Computed values

C11H14ClNOS (No. 4) by r2SCAN+rVV10 -> electron effective mass 3.50 m_e
Na2AuBi (Cmcm) by r2SCAN+rVV10 -> electron effective mass 0.21 m_e